DFT results

Calculations on Bi3SrBaSb3 in P-4m2 with r2SCAN meta-GGA (remark: doubtful: it includes the strain energy of another functional's geometry) yield a formation energy per atom of -0.45 eV per atom. With r2SCAN meta-GGA, we obtain for Mo2TaZrSi8 in C222 a formation energy per atom of -0.39 eV per atom. With r²SCAN+D3(BJ)-ATM, we obtain for Zn2Mg3O5 in I4/mmm a formation energy per atom of -2.44 eV per atom. Calculations on KScO2 in R-3m with r2SCAN meta-GGA (remark: doubtful: it includes the strain energy of another functional's geometry) yield a formation energy per atom of -3.06 eV per atom. Calculations on PbSi5GeC5 in Cm with rSCAN (remark: doubtful: it includes the strain energy of another functional's geometry) yield a formation energy per atom of 0.35 eV per atom. Calculations on GaRu2P in P21 with PET-MAD-S 1.6+D3(BJ) (machine-learned potential) yield a formation energy per atom of -0.52 eV per atom. With DFT-LDA, we obtain for SnO2 in P3221 a formation energy per atom of -1.47 eV per atom. In the lab, SnO2 (tetragonal, P42/mnm) shows a formation enthalpy of -577.6 kJ/mol, or -1.995 eV/atom (298.15 K). With DFT (PBE), we obtain for Pt10AuAlP2 in Pmmm a formation energy per atom of -0.39 eV per atom. With MACE-MPA-0 (machine-learned potential), we obtain for B2 HgLi a formation energy per atom of -0.37 eV per atom. When it is measured, the formation enthalpy is -88 kJ/mol. Calculations on a sheet of BiSb7S6Se6 with PET-OMat-S (machine-learned potential) (remark: doubtful: it includes the strain energy of another functional's geometry) yield a formation energy per atom of -0.25 eV per atom. With PET-MAD-S 1.6 (machine-learned potential), we obtain for CdMg7La2 in C222 (remark: doubtful: it relaxed to a cell whose proportions differ from the given one's by over 8%) a formation energy per atom of -0.04 eV per atom. Calculations on PbHg3Na4Li8 in Pm-3m with r2SCAN meta-GGA yield a formation energy per atom of -0.24 eV per atom. Calculations on InScRbCsF6 in F-43m with DFT (PBE) yield a formation energy per atom of -3.04 eV per atom. With DFT (PBEsol), we obtain for Cs2SnBr2I4 in I4/mmm a formation energy per atom of -1.22 eV per atom. Calculations on HfZrGe2O8 in I-4 with DFT (PBE) yield a formation energy per atom of -2.53 eV per atom. With SevenNet-l3i5 (machine-learned potential), we obtain for Al3GaO6 in R3 a formation energy per atom of -2.71 eV per atom. With LAK, we obtain for InGa2Al2As5 in Cm (remark: doubtful: it includes the strain energy of another functional's geometry) a formation energy per atom of -0.51 eV per atom. With DFT (PBEsol), we obtain for Ti3CN2 in P-3m1 a formation energy per atom of -1.64 eV per atom. With DFT-LDA, we obtain for ZnCdSeTe in R3m a formation energy per atom of -0.41 eV per atom. Calculations on MoWGeSi3 in Amm2 with DFT (PBE) yield a formation energy per atom of -0.30 eV per atom. With LAK, we obtain for BiRh4ZrLi2 in R-3m a formation energy per atom of -0.46 eV per atom. Calculations on AlScLuYO6 in R3 with DFT (PBEsol) yield a formation energy per atom of -3.43 eV per atom. Calculations on rock-salt EuO with r2SCAN meta-GGA (remark: doubtful: it includes the strain energy of another functional's geometry) yield a formation energy per atom of -3.04 eV per atom. As measured, it has a formation enthalpy of -590 kJ/mol. With DFT-LDA, we obtain for Ni3Mo in Pmmn a formation energy per atom of -0.14 eV per atom.